DFT results

Mo₆Cu₇ (R3̄m), +1% (0001) biaxial strain by DFT (PBEsol) -> unit-cell edge length a 4.822 Å, c-axis length 25.54 Å, density 9.889 g/cm3, mean NN distance 2.468 Å, shortest Mo–X distance (X in the first shell) 2.354 Å, longest Mo bond length in the first coordination shell 3.027 Å
Al₂SeS (R3m) by DFT-LDA (remark: without LO-TO splitting) -> ω_max(Γ) 487 cm⁻¹
Cu2GaAl2 (P3m1), at 6 GPa by DFT (PBEsol) -> density of electronic states g(E) within roughly 0.2 eV on either side of the Fermi level 0.269 states/eV per atom
BaSrSi₄ (I4̄m2), ε_biax = +1.5% in the (001) plane, all other strains zero by DFT (PBE) -> density of electronic states g(E) within roughly 0.2 eV on either side of the Fermi level 0.310 states/eV per atom
FeGa₂Te₄ (P4̄2m) by DFT (PBEsol) (remark: not the ground state) -> E_f -0.11 eV atom⁻¹
LuPb₂TaO₆ (R3) by DFT (PBEsol) -> C13 75.70 GPa, C33 113.3 GPa, C44 41.14 GPa, Poisson's ratio (Voigt–Reuss–Hill average) 0.338, aggregate compressional wave velocity V_P 4.121 km/s, polycrystalline shear wave velocity 2.040 km/s
PbNbCSn (P3m1) by DFT (PBE) -> density of electronic states g(E) within roughly 0.4 eV on either side of the Fermi level 0.521 states/eV per atom
CaZrC4 (P-1), +2.4% biaxial strain in the (001) plane by DFT (PBEsol) -> unit-cell edge length a 3.600 Å, lattice constant b 4.009 Å, c-axis length 6.282 Å, density 3.837 g/cm3, mean NN distance 1.664 Å, shortest Zr–X distance (X in the first shell) 2.277 Å